According to r²SCAN, Mo substituting for Si at the (103)[010] symmetric tilt grain boundary in C11b MoSi2 (one antisite atom per 0.99 nm²) (remark: not checked against measurements) has an E_seg at the most stable segregation site, relative to a substitutional site in bulk MoSi2 (negative if bound) of -1.64 eV.